Within PBEsol, Sc15Ru8IrPt7Si [Cm] is found to have a magnetic moment of 0.00 μ_B/atom.

Within r2SCAN, Au4Cd2In [I4/mmm] is found to have a magnetic moment of 0.00 μ_B/atom.

Within r2SCAN, HfGe7O16 [Fmmm] is found to have a magnetic moment of 0.00 μ_B/atom.

Within r2SCAN, GaS (gallium monosulfide) [R-3m] is found to have a magnetic moment of 0.00 μ_B/atom.

ordered Co3Ge0.5Si0.5 [P-6m2] was studied in r2SCAN, where its magnetic moment equals 1.03 μ_B/atom.

Ge9Se16F4 [P1] was studied in r2SCAN+rVV10, where its magnetic moment equals 0.00 μ_B/atom.

Within r2SCAN+rVV10, CdAu2O4 [I41/a] is found to have a magnetic moment of 0.00 μ_B/atom.

Within r2SCAN+U, MgVO3 [Cmcm] (remark: the magnetic order is undecided) is found to have a magnetic moment of 0.00 μ_B/atom.